Simulation summary

Compound & Symmetry & System & Method & Result \\
\hline
β-dichromium nitride & P$\bar{3}$1m & -2.4% axial strain along [0001] at fixed cross-section & CHGNet 0.3.0 (machine-learned potential) & elastic strain energy 5.981 meV per atom; σ (uniaxial, tension positive) -7.960 GPa \\
CrB-type yttrium monosilicide & - & shear strain of +2.25% between the [001] and [010] directions & PET-MAD-S 1.6 (machine-learned potential) & elastic strain energy 1.659 meV per atom; shear stress τ 1.102 GPa \\
Ag2 In1 S2 Se1 & Cc & (001) biaxial strain, ε = +3% & MACE-MPA-0 (machine-learned potential) & elastic strain energy 9.383 meV per atom; average of the two in-plane principal stresses (tension taken as positive) 1.943 GPa \\
Al2Ga2N3As & P3m1 & -2.4% uniaxial strain along [0001] & PET-OMat-S (machine-learned potential) & elastic strain energy 5.435 meV per atom; σ (uniaxial, tension positive) -5.372 GPa \\